Computed values

rearranged form of fluorinated monoclinic HfO2(-111), with F, then modified (O replaced by 2 F: 1.5 per nm²), recoil ejection of HfF5 from the surface, kick along the outward normal to the group HfF5 as a whole with ligands that it shared with its neighbours, which has 2 Hf-O, 1 Hf-F and 5 F-Hf bonds to the surface and whose Hf lies 3.77 Å below the highest atom, 1.31 nm² cell at 0 K, one trajectory after a recoil of 13.84 eV | r2SCAN molecular dynamics (remark: may be off, as the trajectory didn't conserve energy well) | polar ejection angle θ of HfF4 at the moment of escape 31 ° | lateral kinetic energy of HfF4 as it clears the surface 0.56 eV | ro-vibrational KE of HfF4 upon detachment from the surface 2.77 eV | instantaneous kinetic energy of the substrate atoms as the HfF4 breaks clear 2.40 eV | Δr_max of the slab atoms as the ejected HfF4 comes clear 1.60 Å